We ran RPBE on the (100) surface of orthorhombic Nb2N3 in No. 62 and found that its RPBE adsorption energy of O is 0.887 eV.

When tetragonal Ca6Mg2Cd in No. 136 is calculated with r2SCAN+rVV10, the elastic shear modulus is 16 GPa and the elastic modulus is 39 GPa.

We ran r2SCANh on Sc4TaNb3(PO4)8(SO4)4 in P1 and found that its formation enthalpy is -2.57 eV per atom.

We ran r²SCAN on the (110) surface of AgZn2AlSe4 in I-4 and found that its surface energy per unit area is 0.55 J m-2.